DFT results

aluminum nitride, vacancy–Y defect pair (V_Al–Y_Al), charge 0, spin 3/2, about Cs symmetry, nucleus: Al with 4 N at 1.82 to 1.89 Å, 3.19 Å from the atom with the most spin, mean of 2 alike / DFT-HSE06 (remark: the isotropic part lacks core polarization) / isotropic ²⁷Al hyperfine coupling a: -8.94 MHz / axial ²⁷Al hyperfine coupling b (A∥ = a + 2b): 0.38 MHz
sapphire (alumina), vacancy–La defect pair (V_O–La_Al), charge -1, spin 1/2, about C1 symmetry, nucleus: Al with 5 O at 1.87 to 2.06 Å, 2.96 Å from the atom with the most spin / r²SCAN on HSE06 geometries (remark: the isotropic part lacks core polarization) / isotropic ²⁷Al hyperfine coupling a: -56.7 MHz / axial ²⁷Al hyperfine coupling b (A∥ = a + 2b): 1.93 MHz
disilicon dinitride oxide (space group Cmc2_1, #36), Al–Al defect pair (Al_Si–Al_Si), charge -1, spin 1/2, about C1 symmetry, nucleus: Al with 1 O at 1.70 Å and 3 N at 1.81 to 1.87 Å, part of the defect, 1.87 Å from the atom with the most spin / PBEsol on HSE06 geometries (remark: the isotropic part lacks core polarization) / isotropic ²⁷Al hyperfine coupling a: -18.5 MHz / axial ²⁷Al hyperfine coupling b (A∥ = a + 2b): 0.47 MHz